compound; case; theory; remark; result
the reaction SiH* → H* + Si* on Si-terminated tetragonal MoSi2(112); -; harmonic transition-state theory on rev-vdW-DF2; "this method missed its lab check on barriers; the saddle is mainly another motion than the bond's breaking"; lg(k_rev/s⁻¹) at 300 °C, site-normalised, unit coverages 5.8
the reaction TiF4* + SiI3* → TiF3* + SiFI3* on Si-terminated C49-TiSi2(021) (axes a < c < b); -; harmonic transition-state theory on RPBE//rev-vdW-DF2; "the surface itself rearranges; further bonds break past the saddle"; lg(k_rev/s⁻¹) at 300 °C, site-normalised, unit coverages 12.0
surface decomposition of SiH3OCH3* to SiH2OCH3* + H* on the Si termination of TaSi2(10-12); -; harmonic transition-state theory on RPBE//rev-vdW-DF2; the surface itself rearranges; lg(k_rev/s⁻¹) at 300 °C, site-normalised, unit coverages 8.9
surface decomposition of Nb(CH3)3Cl2* to Nb(CH2)(CH3)2Cl2* + H* on the Si termination of NbSi2(10-12); -; harmonic transition-state theory on r²SCAN+rVV10//rev-vdW-DF2; "the same calculation in rev-vdW-DF2 missed its lab check on barriers; a bond is so stretched that an adsorbate may be little more than its pieces; the barrier may be too low, as DFT didn't follow the whole path"; lg(k_rev/s⁻¹) at 300 °C, site-normalised, unit coverages -0.8
reaction Al(MeCp)I* → AlI* + (MeCp)* on Al/Sc-terminated Al3Sc(111); -; harmonic transition-state theory on RPBE//rev-vdW-DF2; -; lg(k_rev/s⁻¹) at 300 °C, site-normalised, unit coverages 6.1
decomposition of adsorbed Al(CH3)3Cl to adsorbed Al(CH3)2Cl and adsorbed CH3 on the Rh(111) surface; -; harmonic transition-state theory on RPBE//rev-vdW-DF2; an earlier saddle may be higher; lg(k_rev/s⁻¹) at 300 °C, site-normalised, unit coverages 6.3
reaction Ru(dmbd)(CO)3* → Ru(dmbd)(CO)2* + CO* on Ru(10-15); dmbd: 2,3-dimethylbutadiene; harmonic transition-state theory on optB88-vdW//rev-vdW-DF2; "the same calculation in rev-vdW-DF2 missed its lab check on barriers; a bond is so stretched that an adsorbate may be little more than its pieces; it probably has a faster way to split"; lg(k_rev/s⁻¹) at 300 °C, site-normalised, unit coverages -7.3
the reaction AlH(CH3)2* + TiBr4* → AlH(CH3)2Br* + TiBr3* on Al-terminated γ-TiAl(110); -; harmonic transition-state theory on optB88-vdW//rev-vdW-DF2; "the same calculation in rev-vdW-DF2 missed its lab check on barriers; a bond is so stretched that an adsorbate may be little more than its pieces; the barrier may be too low, as DFT didn't follow the whole path"; lg(k_rev/s⁻¹) at 300 °C, site-normalised, unit coverages 3.8
splitting of chemisorbed HF into fluorine and hydrogen adatoms on Ir(111) pre-covered by fluorine at 7.8 atoms/nm²; lateral cell area: 1.03 nm²; harmonic transition-state theory on rev-vdW-DF2; "this method missed its lab check on clean surfaces' barriers; only an estimate, as no saddle converged; may be too fast, as any rise to the separated fragments isn't counted; a reactant or product has no intact minimum"; lg(k_rev/s⁻¹) at 300 °C, site-normalised, unit coverages 8.3
decomposition of adsorbed SiBrCH3 to adsorbed CH3 and adsorbed SiBr on the Mo(110) surface; -; harmonic transition-state theory on r²SCAN+rVV10//rev-vdW-DF2; "the same calculation in rev-vdW-DF2 missed its lab check on barriers; a reactant or product has no intact minimum"; lg(k_rev/s⁻¹) at 300 °C, site-normalised, unit coverages 2.0
the reaction SiF2I* → SiFI* + F* on Ni-terminated δ-Ni2Si(100) (axes b < a < c); -; harmonic transition-state theory on rev-vdW-DF2; "this method missed its lab check on barriers; an adsorbate has partly split"; lg(k_rev/s⁻¹) at 300 °C, site-normalised, unit coverages 7.1
the reaction Al(acac)Cl* → AlCl* + acac* on Al/Co-terminated CoAl(110); acac: acetylacetonate; harmonic transition-state theory on r²SCAN+rVV10//rev-vdW-DF2; "the same calculation in rev-vdW-DF2 missed its lab check on barriers; DFT didn't follow the whole path; the slab's lower magnetic state isn't used"; lg(k_rev/s⁻¹) at 300 °C, site-normalised, unit coverages 10.0
reaction Ti(cyclo[CCHCHCHCH])Cl3* → TiCl3* + cyclo[CCHCHCHCH]* on Si-terminated TiSi(210) (axes b < c < a); -; harmonic transition-state theory on RPBE//rev-vdW-DF2; -; lg(k_rev/s⁻¹) at 300 °C, site-normalised, unit coverages 10.0
SiClF3(a) → SiF3(a) + Cl(a) on the Si-terminated (112) face of the tetragonal polymorph of WSi2; -; harmonic transition-state theory on RPBE//rev-vdW-DF2; -; "lg(k_rev/s⁻¹) at 300 °C, site-normalised, unit coverages -4.6; base-10 logarithm of the reactive sticking coefficient at 300 °C -11.1"
cleavage of adsorbed CCC into C2* and C* at the PtSi(011) surface terminated by Si atoms (Miller indices for b < a < c); -; harmonic transition-state theory on RPBE//rev-vdW-DF2; the barrier may be too low, as DFT didn't follow the whole path; lg(k_rev/s⁻¹) at 300 °C, site-normalised, unit coverages 4.2
reaction Al(N(CH3)2)(acac)* → Al(acac)* + N(CH3)2* on Al-terminated θ-CuAl2(001); acac: acetylacetonate; harmonic transition-state theory on optB88-vdW//rev-vdW-DF2; "the same calculation in rev-vdW-DF2 missed its lab check on barriers; the surface itself rearranges"; lg(k_rev/s⁻¹) at 300 °C, site-normalised, unit coverages 8.1
elementary step H2O* + F* → HF* + OH* on W(110); -; harmonic transition-state theory on rev-vdW-DF2; this method missed its lab check on barriers; lg(k_rev/s⁻¹) at 300 °C, site-normalised, unit coverages 10.9
surface reaction ZnI(ads) + H(ads) → Zn(ads) + HI(ads) on Cu(111); -; harmonic transition-state theory on optB88-vdW//rev-vdW-DF2; "the same calculation in rev-vdW-DF2 missed its lab check on barriers; only an estimate, as no saddle converged"; lg(k_rev/s⁻¹) at 300 °C, site-normalised, unit coverages 12.6
AlHF(a) → AlH(a) + F(a) on IrAl(110)-Al/Ir; -; harmonic transition-state theory on r²SCAN+rVV10//rev-vdW-DF2; the same calculation in rev-vdW-DF2 missed its lab check on barriers; lg(k_rev/s⁻¹) at 300 °C, site-normalised, unit coverages 11.1
Cl* + NH3* → HCl* + NH2* on Al-terminated RuAl(100); -; harmonic transition-state theory on r²SCAN+rVV10//rev-vdW-DF2; the same calculation in rev-vdW-DF2 missed its lab check on barriers; lg(k_rev/s⁻¹) at 300 °C, site-normalised, unit coverages 10.8
surface reaction SiCl3N(C(CH3)(NCH3))(CH3)(ads) → SiCl2N(C(CH3)(NCH3))(CH3)(ads) + Cl(ads) on RhSi(011) (MnP structure, Si termination, b < a < c); -; harmonic transition-state theory on RPBE//rev-vdW-DF2; the saddle is mainly another motion than the bond's breaking; "lg(k_rev/s⁻¹) at 300 °C, site-normalised, unit coverages -6.5; base-10 logarithm of the reactive sticking coefficient at 300 °C -15.7"
elementary step Al(CH3)2Cl* + TiBr4* → Al(CH3)2BrCl* + TiBr3* on Al-terminated Al3Ti(110); -; harmonic transition-state theory on r²SCAN+rVV10//rev-vdW-DF2; "the same calculation in rev-vdW-DF2 missed its lab check on barriers; may include the slab's own magnetism; the program warned about an electronic state; only an estimate, as no saddle converged"; lg(k_rev/s⁻¹) at 300 °C, site-normalised, unit coverages 7.8
SiICH2CHCH2* → CH2CHCH2* + SiI* over the Si-terminated (011) facet of IrSi (b < a < c); -; harmonic transition-state theory on optB88-vdW//rev-vdW-DF2; "the same calculation in rev-vdW-DF2 missed its lab check on barriers; an adsorbate has partly split"; lg(k_rev/s⁻¹) at 300 °C, site-normalised, unit coverages 6.4
reaction Si2H6* → SiH3SiH2* + H* on Si-terminated ZrSi2(021) (axes c < a < b); -; harmonic transition-state theory on RPBE//rev-vdW-DF2; -; "lg(k_rev/s⁻¹) at 300 °C, site-normalised, unit coverages 1.5; base-10 logarithm of the reactive sticking coefficient at 300 °C -7.9"